Computed values

1. SbB3As4 (P-4m2): BEEF-vdW formation energy 0.2 eV/atom
2. DyGeTe₃ (P3̄1m): HSE06+D3(BJ) calculated band gap 0.0 eV
3. Ir₃Mo (Pm3̄m): PBEsol+DMFT largest lasting moment of a d shell in the paramagnet 0.205 μB, largest instantaneous moment of a d shell 1.776 μB, mass enhancement of the quasiparticles 1.095
4. Ta2WNb (F-43m), on the lattice of Ta2WMo: DFT (r2SCAN) calculated band gap 0.0 eV
5. Al₂SbAs (P4/mmm), uniaxial strain ε = +1.2% along [110]: r²SCAN+SOC calculated band gap 0.0 eV
6. GaInSb₂P₄ (Amm2): DFT (PBEsol) volume 20 Å³/atom
7. V₂WC₃ (Cm): PET-MAD-S 1.6 (machine-learned potential) volume 10 Å³/atom
8. TaIr3Al2 (P4/mmm): DFT (r2SCAN) lattice constant a 2.914 Å, lattice constant c 10.03 Å, density 15.83 g/cm³, mean distance to the nearest neighbour 2.615 Å
9. WBaS₄ (I4₁/a): PET-MAD-S 1.6 (machine-learned potential) elastic constant C44 12.48 GPa, Poisson's ratio (Hill average) 0.366, longitudinal speed of sound in a polycrystal 3.266 km/s, transverse speed of sound in a polycrystal 1.501 km/s, elastic Debye temperature 164.6 K
10. ZnCdMg₂Se₄ (R3m): DFT (r2SCAN) hole mass (harmonic mean over directions) 0.601 m_e
11. AgKCsSb (P2₁/m): MACE-MPA-0 (machine-learned potential) (remark: without LO-TO splitting) highest zone-center phonon 189 cm-1
12. Ru₂MoTi₃ (Cmmm): DFT (PBEsol) formation energy -0.5 eV/atom
13. Ga5AlP4Sb2 (Pmm2), +0.75% biaxial strain in the (001) plane: hybrid DFT (HSE06) (remark: without LO-TO splitting) highest zone-center phonon 412 cm-1
14. AgZr₃ (Pm3̄n): PET-OMAD-S (machine-learned potential) formation energy 0.0 eV/atom
15. Cs₆OTe₂ (P3̄m1): DFT-LDA mean electronic relative permittivity 4.679, long-wavelength refractive index (mean over directions) 2.163, birefringence (extraordinary less ordinary index) 0.021
16. CuPdSr₂As₂ (P6̄m2): WC density of states within about 0.2 eV of the Fermi level 0.287 states/eV per atom
17. KRbCs₂H₄ (Cmmm): DFT (PBEsol) formation energy -0.2 eV/atom
18. Ag3InGa2S6 (C2/m): DFT (r2SCAN) (remark: doubtful) hole mass (harmonic mean over directions) 0.613 m_e
19. Y2C3N6 (C2/m), -4.5% biaxial strain in the (001) plane: GLLB-SC calculated smallest direct gap 4.841 eV
20. InPtRhZr (I4̄m2): PET-OMat-S (machine-learned potential) elastic constant C44 69.45 GPa, Poisson's ratio (Hill average) 0.332, longitudinal speed of sound in a polycrystal 4.525 km/s, transverse speed of sound in a polycrystal 2.269 km/s, elastic Debye temperature 291.1 K
21. BiInO₂ (P6₃/mmc): hybrid DFT (HSE06) lowest optical phonon at the zone centre (negative if imaginary) 36.90 cm⁻¹
22. InPOTeSe2 (P1): DFT (r2SCAN) calculated band gap 1.8 eV
23. Cs2SnCl4Br2 (C2/m): DD-RSH-CAM+SOC calculated band gap 5.1 eV
24. Be₂Hg₂MgS₅ (Imm2): hybrid DFT (HSE06) (remark: without LO-TO splitting) highest zone-center phonon 568 cm-1
25. Hf3ZnN (Pm-3m): revTPSS volume 16 Å³/atom
26. CuLiSc₄ (Cmmm): DFT-LDA (remark: doubtful: a missing or small moment may come from starting with too little spin, or none) largest spin moment on one atom 0.000 μB
27. ZnSiN₂ (zinc silicon nitride) (P3m1), uniaxial strain ε = +0.75% along [112̄0]: DFT (r2SCAN) energy relative to the unstrained cell 0.479 meV/atom, uniaxial stress, positive in tension 2.091 GPa
28. AgNiP (I4/mmm): DFT (r2SCAN) density 7.671 g/cm³, mean distance to the nearest neighbour 2.370 Å, lattice constant a 3.802 Å, lattice constant c 11.83 Å, mean distance from the Ag site to its 9 nearest neighbours 2.794 Å
29. Cd₃AsClI₂ (Pm), at the lattice parameters of Cd₃SbClI₂: hybrid DFT (HSE06) mean distance to the nearest neighbour 2.710 Å, mean distance from the As site to its 4 nearest neighbours 2.625 Å
30. AlGa₂InSb₂As₂ (Cm), uniaxial strain ε = -2% along [001]: mBEEF calculated smallest direct gap 0.488 eV
31. HfTiRu2 (Fm-3m), -1.2% biaxial strain in the (001) plane: hybrid DFT (HSE06) volume 15 Å³/atom
32. SrPb2Bi (P4/mmm): vdW-DF3-opt1 (remark: doubtful) mean Fermi velocity 6.206 10⁵ m/s